When a (001) slab of tetragonal Ag1 Li2 Sn2 (I4$_{1}$/amd, no. 141) (9.9 Å film) is calculated with WC, the work function is 3.95 eV.